Calculated properties

Within rev-vdW-DF2, dissociation of adsorbed SiHI<sub>3</sub> into SiHI<sub>2</sub>* and I* on Ni-terminated δ-Ni<sub>2</sub>Si(100) (lattice parameters b < a < c) bearing 15.3 Si atoms per nm² (1.05 nm² of surface per periodic cell) (remark: not checked against measurements) is found to have a reaction energy at infinite separation of the adsorbed species of -1.13 eV.
Within r²SCAN+rVV10, the reaction SiMe3Cl → SiMe3* + Cl* (dissociative adsorption) on bare monoclinic HfO2(-111) (1.31 nm² cell) (remark: not checked against measurements; the product has a lower form) is found to have an E(product) − E(separated reactants) of -2.21 eV.
A lanthanum–vacancy defect pair (La<sub>Hf</sub>–V<sub>O</sub>) in tetragonal HfSiO<sub>4</sub> (I4<sub>1</sub>/amd) (lowest-energy configuration for each charge state) was studied in r2SCAN (remark: not checked against measurements), where its defect relaxation volume in charge state -1 at E<sub>F</sub> = E<sub>VBM</sub> equals 12.5 Å^3, its relaxation volume at charge -1, Fermi level at the bottom of the conduction band equals 8.6 Å^3, its sensitivity of the defect formation energy to biaxial tensile strain in the (001) plane, charge state -1, electron chemical potential at the VBM equals -233 meV/%, its lowest slope of formation energy vs. tensile strain among defect orientations, uniaxial stress along [100], charge -1, Fermi level at the valence band maximum equals -142 meV/% and its upper limit over orientations of the formation energy vs. tensile strain slope, uniaxial stress along [100], charge -1, Fermi energy at the valence band edge equals -79 meV/%.
An arsenic–tin defect pair (As<sub>Ge</sub>–Sn<sub>Ge</sub>) in diamond-cubic Ge (at the measured lattice, charge +1, atom: Sn with 3 Ge at 2.58 to 2.59 Å and 1 As at 2.63 Å, part of the defect) was studied in PBEsol ΔSCF on r²SCAN geometries (remark: such values missed their lab check, which had only other elements; one k-point can split like atoms by about 0.3 eV), where its ΔE<sub>B</sub>(Sn 3d) relative to Sn_Ge (q = 0) equals 0.48 eV.
monoclinic (P21/c) HfO2 with Li on 6.25% of the cation sites and compensating vacancies on 4.69% of the O sites (stress-free, one quasi-random Hf30Li2O61 cell) was studied in HSE06 (remark: not checked against measurements), where its average high-frequency dielectric constant ε<sub>∞</sub> equals 4.10.
Within rev-vdW-DF2, CF<sub>3</sub>C(O)<sub>2</sub>CHC(CF<sub>3</sub>)O* dissociation into CHC(CF<sub>3</sub>)O* and CF<sub>3</sub>C(O)O* on Rh(100) is found to have a stretched C–C distance of the dissociating bond in the transition state of 2.13 angstrom, a ν‡ (magnitude of the imaginary frequency, fixed slab) of 469 cm⁻¹, a q<sub>Bader</sub>(ads) at the TS of -1.45 e and a ZPE correction to E<sub>a</sub>,fwd of -0.07 eV.
Cr on Al's site in α-Al2O3 (R-3c) (charge +1, spin 1, about C1 symmetry, nucleus: Al with 6 O at 1.83 to 2.01 Å, 2.83 Å from the atom with the most spin, mean of 2 alike) was studied in HSE06 (remark: the isotropic part lacks core polarization), where its ²⁷Al principal hyperfine constant A<sub>ii</sub> (smallest in magnitude) equals 3.53 MHz, its ²⁷Al principal hyperfine constant A<sub>ii</sub> (middle in magnitude) equals 3.57 MHz and its largest-magnitude principal value of the ²⁷Al hyperfine tensor equals 6.53 MHz.
Within rev-vdW-DF2, the reaction SiCl2I* → SiClI* + Cl* on Co/Si-terminated CoSi2(110) (remark: this method missed its lab check) is found to have an E<sub>a</sub> from the adsorbed reactant of 0.39 eV.